First-principles data

| compound | symmetry | system | method | remark | result |
|---|---|---|---|---|---|
| Ga₃PtIr₂ | #123 | - | DFT-LDA | - | DOS within ~0.2 eV of EF 0.496 states/eV per atom |
| Sb6TeSe3 | Pm | +3.6% biaxial strain in the (100) plane | HSE06 hybrid DFT | - | DOS within ~0.2 eV of EF 0.299 states/eV per atom |
| CuPt₄Ti | #216 | - | PBEsol+SOC | - | DOS within ~0.2 eV of EF 0.595 states/eV per atom |
| BiRu₂O₆ | #162 | biaxial ε∥ = +1%, (0001) plane | DFT (PBEsol) | doubtful: the average over energy may be far from the value at the Fermi level itself, and can even change the other way | DOS within ~0.2 eV of EF 0.771 states/eV per atom |
| SnNaTe₂ | #140 | - | r2SCAN meta-GGA | - | DOS within ~0.2 eV of EF 0.251 states/eV per atom |
| TaNbPdSe6 | Cm | on the lattice of TaNbPdS6 | MS-B86bl | - | DOS within ~0.2 eV of EF 0.203 states/eV per atom |
| CrCoTe | Cmcm | at 4 GPa | vdW-DF3-opt1 | - | DOS within ~0.2 eV of EF 0.551 states/eV per atom |
| Ba2Mg4GaSn3 | P-4m2 | +1% uniaxial strain along [001] | DFT (PBEsol) | - | DOS within ~0.2 eV of EF 0.367 states/eV per atom; energy difference ΔE with respect to the unstrained lattice 0.304 meV/atom; uniaxial normal stress (compression negative) 0.522 GPa |
| MnNbAs | #189 | - | r2SCAN meta-GGA | not the ground state | DOS within ~0.2 eV of EF 0.776 states/eV per atom; DOS spin polarization near EF -22.09 %; max. atomic spin moment ms 3.467 μ_B |
| Cu3Au-type Cu₃Pd | - | - | N12-SX | - | DOS within ~0.2 eV of EF 0.300 states/eV per atom; Fermi velocity averaged over the Fermi surface 8.368 10⁵ m/s |
| Ir3PtPd | R3m | at 2.5 GPa | BLYP | - | DOS within ~0.2 eV of EF 1.249 states/eV per atom |
| BiRu₂BaP | #107 | - | BLYP | - | DOS within ~0.2 eV of EF 0.476 states/eV per atom |